{"formula": "amorphous HfO2 with 6.7×10¹⁴ OH/cm²", "case": "HfCl4 adsorbed on a full inhibitor layer of benzoic acid (bound by PhCOOH + OH* → C7H5O2* + H2O; 5.0 per nm²), less one molecule per cell,, 1.19 nm² cell", "xc": "optB88-vdW//r2SCAN+rVV10", "remark": "not checked against measurements; one patch of a glass that a learned potential made", "molecular adsorption energy, E(surface + molecule) − E(surface) − E(molecule) [eV]": -0.68}
{"formula": "amorphous Al2O3 with a surface F density of 7.2 nm⁻²", "case": "reaction Hf(NEtMe)4 → Hf(NEtMe)3* + NEtMe* (Hf(NEtMe)4 = tetrakis(ethylmethylamido)hafnium), 2.22 nm² cell", "xc": "optB88-vdW//r2SCAN+rVV10", "remark": "r2SCAN+rVV10 missed its lab check on barriers; one patch of a glass that a learned potential made; the slab has a lower form", "transition-state energy relative to the separated reactants [eV]": -2.31}